First-principles data

MoSTe (No. 164), 2D form, 3-layer-thick film / optB86b-vdW (remark: doubtful) / electron affinity (EA) 3.70 eV
InGa$_2$P$_3$(010) surface (No. 44), film thickness 5.9 Å / DFT (PBEsol) / electron affinity (EA) 5.19 eV
GeSiO4 (P2/c), (001) surface, 9.3 Å film / vdW-DF-C09 / electron affinity (EA) 4.43 eV
GeSi$_3$(11$\bar{2}$0) surface (No. 156), H-capped slab of thickness 3.9 Å / HSE06@PBE / electron affinity (EA) 2.34 eV
InSbSeTe2 (R3m), sheet, 2 layers / r2SCAN+D3(BJ) (remark: doubtful) / electron affinity (EA) 4.92 eV
In$_2$PAs(110) surface (No. 122), film thickness 4.3 Å / DFT (PBE) / electron affinity (EA) 3.57 eV
Hg$_2$AsI(11$\bar{2}$0) surface (No. 160), film thickness 9.0 Å / PBE+D3(BJ) / electron affinity (EA) 3.82 eV
WSSe, neutral S vacancy in a sheet, 36-atom cell / HSE06 hybrid DFT (remark: doubtful) / electron affinity (EA) 3.54 eV